| Crystal | Space group | Case | Method | Remark | Computed bandgap [eV] |
|---|---|---|---|---|---|
| Ag2HgGeS2Te2 | No. 42 | on the lattice of Ag2HgSnS2Te2 | HSE06 | doubtful | 0.37 |
| ZrHf2S3Se3 | No. 156 | - | HSE06+D3(BJ) | - | 1.08 |
| CsYHgBr6 | P312 | at 3 GPa | GW (G₀W₀@PBE) | - | 3.47 |
| ZrTe2 (zirconium ditelluride) | No. 166 | at 4.5 GPa | SCAN+rVV10 | - | 0.00 |